Within scalar-relativistic MP2, an isolated neutral Ca–Hg atom pair (lowest electronic state found, classical scattering by the repulsive part of the potential, by centre-of-mass energy) (remark: not checked against measurements) is found to have a transport cross-section σ_tr at E = 100 eV of 4.70 Å².

the aqueous conversion of [Zr(C3H2O4)(OH)2(H2O)4] (dodecahedral, singlet, ligand bound by 2 carboxyl O) to [Zr(C3H2O4)(OH)2(H2O)2] (octahedral, singlet, ligand bound by 2 carboxyl O) (balanced by liquid water; ligand, in any protonation state: malonate) was studied in ωB97M-V/SMD//B3LYP-D4 with 12 explicit outer waters and a learned potential's vibrations (remark: not checked against measurements; unsure by about 10 kJ/mol), where its standard Gibbs free energy change at 25 °C equals 4.0 kJ/mol.

surface-bound SiH3F on silicon-terminated tetragonal WSi2(112) was studied in detailed balance with unit sticking on r²SCAN+rVV10//rev-vdW-DF2 (remark: the same calculation in rev-vdW-DF2 missed its lab check on binding energies), where its lg(k_des/s⁻¹) at T = 200 °C equals 12.1, its lg(k_des/s⁻¹) at T = 300 °C equals 12.4 and its lg(k_des/s⁻¹) at T = 400 °C equals 12.7.

the aqueous cleavage of the Zr-O bond of ZrF3-OZr(OH)3 (a cluster model of ZrO2) by HF with H3O⁺ (3 further explicit waters, etchant at 1 mol/L, its parts already together, an alternative to the lowest path found, a path on which the metal first binds the new group) was studied in ωB97M-V/SMD//B3LYP-D4 (remark: this method missed its lab check; the metal has fewer neighbors than in many solids, so may react far more easily than its film; the metal may hold too few waters; ωB97M-V's barriers on metals are below measured ones; forms with a further bridge, which can be much lower, were left out), where its maximum Gibbs energy rise from the reactants or any minimum to a later transition state at 25 °C equals 59.7 kJ/mol.

B on Sb's site in zinc-blende GaSb (space group F-43m) (charge -2) was studied in DFT-r2SCAN, where its interatomic separation r(B-Ga) for the 4 Ga atoms closest to B equals 2.12 Å and its spring constant along the B–Ga axis for each of the 4 nearest Ga atoms equals 6.5 eV/Å².

the first intermediate formed when aqueous HF cleaves the Si-N bond of the silicon nitride model cluster Si(NH2)3-NHSiH3 (3 further explicit waters, etchant at 1 mol/L, associative path; at this point: adduct) was studied in B3LYP-D4/C-PCM, where its Si–N distance to the leaving group equals 1.740 Å, its internuclear separation R(Si–F) of the new bond equals 1.726 Å and its angle between the newly formed bond and the leaving-group bond equals 90 degrees.

Within transition-state theory on rev-vdW-DF2//r²SCAN+rVV10, MoO2Cl2 adsorbed on a full inhibitor layer of aniline (bound by aniline + OH* → C6H6N* + H2O; 4.3 per nm²) on a-InGaZnO4 with an OH site density of 6.9 sites/nm² (1.16 nm² cell, gas at 10 Pa) (remark: not checked against measurements; one patch of a glass that a learned potential made; the slab has a lower form; with estimated vibrations) is found to have a log10 of the equilibrium site occupancy (fraction of sites) by the intact molecule at 400 °C, neglecting reactions of -9.6.

gaseous MoO2Cl(OiPr) (name: chloro(isopropoxo)dioxomolybdenum) was studied in r²SCAN-D4//ωB97X-D3(BJ) (remark: not checked against measurements), where its vertical IP equals 10.53 eV, its vertical first electron affinity equals 0.67 eV, its electron affinity (adiabatic) equals 1.67 eV and its VDE of the anion equals 2.25 eV.

a Si dangling bond (backed by two Ge and one Si) with added F near the interface of HfO2/SiO2 on Si0.75Ge0.25(001) strained to Si (0.6 Å into the Si0.75Ge0.25 from interface 4, the lower (001) face of Si0.75Ge0.25 against SiO2) was studied in DFT-r2SCAN (remark: one site in one model; the site was built around H, so may be tight; a lower structure may be missing; not checked against measurements), where its energy gain on capture of a free F atom (positive if bound) without change of the charge state 0 equals 5.53 eV, its energy gain upon attaching an isolated fluorine atom with the electron chemical potential at the VBM of Si0.75Ge0.25 equals 5.53 eV, its binding energy with respect to free atomic fluorine for a mid-gap Fermi level in Si0.75Ge0.25 (positive means favourable) equals 5.52 eV and its E_bind(F) (isolated-atom reference, exothermic positive, E_F = E_CBM of Si0.75Ge0.25) equals 5.23 eV.

Within ωB97M-V/C-PCM//B3LYP-D4, splitting of Si(OH)2F–CH3 (a cluster mimicking low-k organosilica) at the Si–C bond by HF under aqueous conditions (3 further explicit waters, etchant at 1 mol/L, an alternative to the lowest path found, associative path) (remark: this method missed its lab check) is found to have a maximum Gibbs energy rise from the reactants or any minimum to a later transition state at 25 °C of 160.1 kJ/mol.

The reaction N-H* + MoCl5 → N-MoCl4* + HCl at a full inhibitor layer of pivalic acid (bound by tBuCOOH + NH2* → C5H9O2* + NH3; 3.4 per nm²), less one molecule per cell, on a-Si3N4 with 4.3 NH2/nm² and 4.3 NH/nm² (1.16 nm² cell, gas at 10 Pa) was studied in transition-state theory on HSE06-D3(BJ)//r²SCAN+rVV10 (remark: not checked against measurements; from a constrained structure, not a true saddle; its edge-sharing tetrahedra may be unusually reactive; one patch of a glass that a learned potential made; the slab has a lower form; the true top may be higher; with estimated vibrations), where its k_B T² d ln k/dT for the reaction from the adsorbed state at 400 °C equals 0.37 eV, its log10(k/s⁻¹) from the adsorbed state at 400 °C equals 10.5 and its log10 of the reactive sticking coefficient at 400 °C equals -0.6.

the gas-phase reaction Al(acac)I2 → AlI2 + acac (acac: acetylacetonate) was studied in RPBE//PBE0-D3(BJ) (remark: not checked against measurements), where its enthalpy of reaction at 298 K equals 471.3 kJ/mol.

Within DFT-PBEsol, Al2O3 (space group R-3c) (corundum-type structure, in tension along [0001], other stresses relaxed) is found to have a Cauchy stress at 1% tensile strain of 4.19 GPa, a Cauchy stress at 2.5% tensile strain of 10.4 GPa, a Cauchy stress at 5% tensile strain of 20.6 GPa, a Cauchy stress at 7.5% tensile strain of 30.3 GPa, a Cauchy stress at 10% tensile strain of 39.5 GPa and a Cauchy stress at 12.5% tensile strain of 48.0 GPa.

Antisite Ga on the N sublattice (Ga_N) in wurtzite GaN (net spin 0 μB at charge +4 and 1 μB at charge +3) was studied in DFT-HSE06 (remark: one charge is never the lowest (negative U); such barriers missed their lab check, and real ones can be far lower), where its Marcus barrier for electron capture in charge state +4 equals 0.76 eV, its classical activation energy for hole capture at charge +3, from the CC diagram equals 0.05 eV and its E_b (Marcus), hole capture, q = +3 equals 0.03 eV.

Within transition-state theory on RPBE//r²SCAN+rVV10, the etch step ClF3(g) → ClF2 (near the surface, with no covalent bond to it) + F (on 1 S), where the ClF2 is held as an anion (ClF3 breaking its Cl-F bond) on monolayer MoS2 (1.40 nm² cell) (remark: not checked against measurements) is found to have a log10 of the gas-surface reaction rate per open site in s⁻¹ at 1 Torr and 25 °C, gas phase as the initial state of -2.5, a log10 of the gas-surface reaction rate per open site in s⁻¹ at 1 Torr and 250 °C, gas phase as the initial state of -0.5 and a log10 of the gas-surface reaction rate per open site in s⁻¹ at 1 Torr and 600 °C, gas phase as the initial state of 0.8.

CH3CHCH(a) → CH2CHCH(a) + H(a) on the Cu(111) facet was studied in harmonic transition-state theory on rev-vdW-DF2 (remark: this method missed its lab check on barriers), where its log10 k_f(200 °C) in s⁻¹ equals 1.6, its log10 k_f(300 °C) in s⁻¹ equals 3.5, its log10 k_f(400 °C) in s⁻¹ equals 4.8 and its log10(k_rev/s⁻¹) at 300 °C, per site at unit coverages equals 7.4.

A surface Ti atom (bonded to 3 O, and to O and C of the adsorbate; 0.7 Å above the adsorbate-free surface's top heavy atom) beside intact adsorbed benzaldehyde on TiN(111) slab capped by a complete O plane in place of the next N plane, with one O–H bond per three capping O atoms (coverage 1.08 per nm²) was studied in RPBE ΔSCF on r²SCAN+rVV10 geometries (remark: its lab check passed, but had no case like this; an idealized termination; its calibration, in a metal, may not carry over; a bond of the surface opens), where its binding energy E_b of the titanium 2p3/2 level with respect to the Fermi energy after calibration to one experimental line equals 455.34 eV.

the reaction Ru(Me-amd)* → Ru(CH3NC(CH3)NCH2)* + H* on Ru(10-15) (Me-amd: N,N'-dimethylacetamidinate) was studied in harmonic transition-state theory on optB88-vdW//rev-vdW-DF2 (remark: the same calculation in rev-vdW-DF2 missed its lab check on barriers), where its log10 k_f(200 °C) in s⁻¹ equals 7.2, its log10 k_f(300 °C) in s⁻¹ equals 8.2, its log10 k_f(400 °C) in s⁻¹ equals 8.9 and its log10(k_rev/s⁻¹) at 300 °C, per site at unit coverages equals 4.9.

Within RPBE, the O interstitial (O_i) in Mo (space group Im-3m) (remark: not checked against measurements) is found to have a formation energy relative to the most stable O site of 0.00 eV.

Within ωB97M-V//ωB97X-D3(BJ), the gas-phase electron-impact dissociative ionization Ge(SiH3)4 + e⁻ → SiH3⁺ + Ge(SiH3)3 + 2e⁻ (remark: not checked against measurements) is found to have a thermochemical threshold E_th(0 K) of 10.96 eV.

The recoil ejection of F from the surface of bare p(2×2) buckled-dimer (100) surface of silicon modified by adding 1.7 fluorine atoms per square nanometer (kick along the outward normal to the F atom, which has 1 F-Si bond to the surface and is outermost, 1.18 nm² cell at 0 K) was studied in PBEsol on r²SCAN geometries (remark: the same calculation in r2SCAN missed its lab check on differences between elements' cohesive energies), where its rigid dissociation energy for loss of neutral F (no atoms relaxed) equals 6.08 eV.

Mo on the Al site (Mo_Al) in Ti2AlC (space group P63/mmc) was studied in DFT-r2SCAN (remark: not checked against measurements), where its dissolution energy of Mo with elemental bulk Mo and Al as reference states equals 2.11 eV.

the loss of PF3 from IrH(PF3) to give IrH in the gas phase was studied in B2GP-PLYP-D3(BJ)//ωB97X-D3(BJ) (remark: not checked against measurements; includes a large, rough spin-orbit shift), where its bond cleavage energy at 0 K equals 2.55 eV.

Within one-shot HSE06 on r²SCAN+rVV10 orbitals and geometries, a free-standing (100) film of 5 cation layers cut from body-centred tetragonal (P42/mnm) ZnO (indexed on a 5.5 × 5.5 × 3.3 Å cell, bare) (remark: this method missed its lab check; the k-mesh can miss a band edge) is found to have an ionisation energy I from bulk E_v (mean of top and bottom faces) of 7.16 eV.

Within DFT-HSE06, a peroxide defect formed by hole self-trapping (charge state +2) in amorphous In-Ga-Zn-O (In:Ga:Zn = 10:1:1) (on atoms within a few Å of an O site at the top of the valence band, originally bonded to Ga at 1.90 Å, Zn at 2.07 Å, In at 2.20 Å, In at 2.27 Å) (remark: a learned potential made the glass; not checked against measurements, and a related check on crystals missed; a single hole may be bound too weakly; one site in one model) is found to have an effective U parameter (correlation energy) of -0.98 eV.

Within r²SCAN on HSE06 geometries, a complex of B on the Si site and Sn on the Si site (B_Si–Sn_Si) in alpha-quartz SiO2 (charge 0, spin 1/2, about C1 symmetry, nucleus: O with 1 B at 1.50 Å and 1 Sn at 1.97 Å, with the most spin) (remark: in a test radical the isotropic part was over 25% off the all-electron value) is found to have a ¹⁷O isotropic hyperfine coupling constant of -77.3 MHz and an anisotropic ¹⁷O hyperfine coupling constant b (A∥ = a + 2b) of -81.8 MHz.

isolated Cr atom on a suspended pristine 1T-ZrS2 monolayer was studied in r²SCAN+rVV10 (remark: this method missed its lab check), where its binding strength at the deepest site, measured from the isolated atom (positive if bound) equals 2.77 eV and its adsorption energy at the most stable site relative to bulk Cr, negative if more stable than the bulk equals 0.98 eV.

Within rev-vdW-DF2, gaseous Cu4(C6H15SSi)4 (C6H15SSi has SMILES CC(C)(C)[Si](C)(C)[S-]) (from the crystal with space group P-1, 2 formula units per primitive cell) is found to have a dipole moment μ of 2.72 D, an average Cu-S bond distance of 2.165 Å and a mean bridged Cu-Cu distance of 2.648 Å.

an isolated neutral S–I atom pair (lowest electronic state found) was studied in scalar-relativistic r²SCAN, where its E_HOMO at R = 0.25 Å equals -2.95 eV, its E_HOMO at R = 0.3 Å equals -3.68 eV, its E_HOMO at R = 0.35 Å equals -2.27 eV, its E_HOMO at R = 0.4 Å equals -1.94 eV, its E_HOMO at R = 0.45 Å equals -2.14 eV and its E_HOMO at R = 0.5 Å equals -3.13 eV.

the elementary step AlH(CH3)2Br* + TaBr4* → Ta(CH3)Br4* + AlH(CH3)Br* on Al-terminated Al3Ta(110) was studied in harmonic transition-state theory on r²SCAN+rVV10//rev-vdW-DF2 (remark: the same calculation in rev-vdW-DF2 missed its lab check on barriers; a lower path, on which other bonds change too, may exist; only an estimate, as no saddle converged), where its lg(k_f/s⁻¹) at 200 °C, site-normalised, unit coverages equals -9.9, its lg(k_f/s⁻¹) at 300 °C, site-normalised, unit coverages equals -6.2, its lg(k_f/s⁻¹) at 400 °C, site-normalised, unit coverages equals -3.6 and its log10(k_rev/s⁻¹) at 300 °C, per site at unit coverages equals -2.7.

Within r²SCAN with HSE06 band edges, the B interstitial (B_i) in B3 AlP (remark: a lower state may be missing; an unsure finite-size correction) is found to have a (+3/+2) charge transition level above the VBM of 0.43 eV and a (+3/+2) charge transition level below the CBM of 1.85 eV.

Within harmonic transition-state theory on r²SCAN+rVV10//rev-vdW-DF2, the dissociation of Al(N(CH3)2)Cl2* into Al(N(CH3)2)Cl* and Cl* on Al-terminated Al3Ti(110) (remark: the same calculation in rev-vdW-DF2 missed its lab check on barriers) is found to have a log10 k_f(200 °C) in s⁻¹ of 9.8, a log10 k_f(300 °C) in s⁻¹ of 10.3, a log10 k_f(400 °C) in s⁻¹ of 10.7, a log10(k_rev/s⁻¹) at 300 °C, per site at unit coverages of 11.8 and a log10 of the fraction of gas-phase collisions with the surface that lead to reaction at 300 °C of 0.0.